First-principles data

Formula  Symmetry  Functional  Result
La5Ni2Zn  I4/mcm  r2SCAN  elastic constant (C11) 47.5 GPa; elastic constant (C12) 46.0 GPa; elastic constant (C13) 30.1 GPa; elastic constant (C33) 55.0 GPa; elastic constant (C44) 10.7 GPa; elastic constant (C66) 9.0 GPa
Pu2NiBaS4  Cmcm, orthorhombic  r2SCAN  elastic constant (C44) 33.7 GPa; elastic constant (C55) 33.5 GPa; elastic constant (C66) 50.0 GPa